Compound & Space group & System & Functional & Result & observed \\
\hline
AlGeP & #156 & - & LDA & hole effective mass m$_h$* harmonically averaged over directions 0.161 m_0; 50th-percentile optical transition energy 4.044 eV & - \\
high-pressure clinoenstatite (MgSiO$_3$) & #15 & +1.8% shear strain between [001] and [010] & TASK & calculated smallest direct gap 7.420 eV & unstrained MgSiO3 (enstatite, Pbca): band gap = 8.8 eV (300 K, normal-incidence specular reflectance) \\
ordered AmOBr$_{0.5}$Cl$_{0.5}$ & #99 & +3% biaxial strain in the (100) plane, other dimensions held & PBEsol & net magnetization 2.00 μB per atom & - \\
Zr$_2$SOH$_2$Br$_2$ & #6 & +2.4% shear strain between [100] and [010] & r2SCAN+D3(BJ) & strong-absorption onset (α = 10 μm⁻¹) 2.999 eV; optical reflectivity at a wavelength of 589 nm 21.57 %; index of refraction at 589 nm 2.735; extinction coefficient k at 589 nm 0.000; index of refraction at 193 nm 2.142; extinction coefficient k at 193 nm 1.751 & - \\
In3BP4 & Imm2 & +1.2% biaxial strain in the (001) plane & PBEsol & atomic volume 22.6 Å³ per atom & - \\
Cr$_2$Pd$_2$AgAu$_3$ & #69 & - & PBEsol & calculated energy gap 0.00 eV & - \\
Rb$_2$Sc$_2$Bi$_2$S & #139 & - & PET-OMat-S (machine-learned potential) & atomic volume 34.1 Å³ per atom & - \\
VPO$_5$ & #135 & +2% uniaxial strain along [001] & PET-MAD-S 1.6 (machine-learned potential) & ΔE vs. the undeformed cell 2.731 meV atom⁻¹; uniaxial tensile stress (negative in compression) 3.402 GPa & - \\